Simulation summary

formula; space group; case; functional; result
ordered Sr₀.₇₅Ca₀.₂₅Br₂; I4/mmm; uniaxial [001] strain of -1.5%; r²SCAN; "strain energy Es 1.490 meV per atom; σ (uniaxial, tension positive) -0.976 GPa"
ordered In₀.₇₅Ga₀.₂₅P₀.₅Sb₀.₅; C2; -; PBEsol; heat of formation -0.14 eV per atom